Computed values

At the r²SCAN+rVV10 level, the reaction O-Ge(OEt)3* + Sb(SiMe3)3 → O-Ge(OEt)2(Sb(SiMe3)2)* + SiMe3(OEt) (ligand swap with a co-reactant; following O-H* + Ge(OEt)4 → O-Ge(OEt)3* + EtOH; the grafted Ge is bonded to one O of the surface) on α-cristobalite SiO$_2$(101) with 4.9 Q3 silanols (single Si-OH) per nm² (1.63 nm² supercell) shows a Bader charge of the reacting Ge atom at the transition state of 1.98 e, a Bader charge of the reacting O atom at the transition state of -1.27 e, a Bader charge of the reacting Sb atom at the transition state of -0.47 e and a Bader charge of the reacting Si atom at the transition state of 2.67 e.